1. hexagonal La2AgHg3 [No. 191]: DFT (r2SCAN) net magnetic moment μ 0.03 μ_B/atom
2. monoclinic Rb2NaAu3Bi2 [No. 10]: r²SCAN+rVV10 compression modulus 23 GPa
3. hexagonal Hf2Fe3Zn [No. 194]: DFT (r2SCAN) largest atom-resolved magnetic moment 2.37 μB, saturation magnetic polarisation Js 0.00 T, abs(P(EF)) 0.0 %, energy advantage of parallel spin alignment over the best alternative arrangement -37 meV per magnetic atom
4. Tl2HgSe4 [Cmc21]: r²SCAN with spin-orbit coupling r2SCAN+SOC band gap 0.26 eV
5. rhombohedral NaSr3TaO6 [No. 167]: DFT (r2SCAN) heat of formation -3.05 eV atom⁻¹
6. orthorhombic Rb2O3(ClO4) [No. 44]: DFT (r2SCAN) (remark: the magnetic order is undecided) net magnetic moment μ 0.10 μ_B/atom
7. NiPtSi [Pnma]: DFT (r2SCAN) net magnetic moment μ 0.00 μ_B/atom
8. orthorhombic ordered Rb0.6Li0.4I [No. 44]: hybrid DFT (HSE06) calculated energy band gap 4.64 eV
9. monoclinic Na3LiRe4O16 [No. 10]: hybrid DFT (HSE06) net magnetic moment μ 0.00 μ_B/atom
10. rhombohedral Y2Pt2GeI [No. 166], without spin polarization: HSE06+D3 volume per atom 23.5 Å³/atom
11. monoclinic Mg5CoO6 [No. 12], double counting: following, kelvin: 600: PBEsol+DMFT at 600 K, paramagnetic DMFT bandgap Eg in the PM phase 4.8 eV, maximum persistent local magnetic moment along one axis in the paramagnetic state (DMFT) 2.9 μB, maximum DMFT instantaneous local moment √⟨m_z²⟩ 2.91 μB
12. orthorhombic EuCr2B6 [No. 71]: DFT (r2SCAN) net magnetic moment μ 0.00 μ_B/atom